Calculated properties

When a surface Al atom (bonded to 3 O, and to Cl of the adsorbate; 0.4 Å above the adsorbate-free surface's top heavy atom; one of 3 alike) beside the adsorbed product of the step MoCl5 → MoCl4* + Cl* on clean α-Al2O3(0001) (coverage 0.73 per nm²) is calculated with PBEsol ΔSCF on r²SCAN+rVV10 geometries (remark: its lab check passed, but had no case like this; its calibration, in a metal, may not carry over; the product may have lower forms), the Al 2p3/2 binding energy (referenced to the vacuum level of the adsorbate-free surface, calibrated to one measured line) is 78.82 eV.

When Sn-doped monoclinic ZrO2 (P21/c) with 37.5% of cation sites substituted (stress-free, one quasi-random Zr20Sn12O64 cell) is calculated with r²SCAN+rVV10 (remark: the monoclinic phase is strongly distorted), the monoclinic angle β is 95.4 deg and the volume per cation site is 35.39 Å^3.

When Y_N defect in a freestanding h-BN monolayer is calculated with rev-vdW-DF2 (remark: the conduction band edge is a weakly bound state; such values missed their lab check), the (2+/1+) defect level below the bottom of the conduction band is 5.50 eV.

We ran rev-vdW-DF2 on the decomposition of surface-bound C2H2 to 2 surface-bound CH fragments on cobalt/silicon-terminated CoSi(100) and found that its breaking C–C bond length in the transition state is 2.10 angstrom, its magnitude of the TS imaginary frequency with the slab atoms held fixed is 248 cm-1, its q_Bader(ads) at the TS is -1.89 e and its change in forward activation energy on including zero-point energy is -0.08 eV.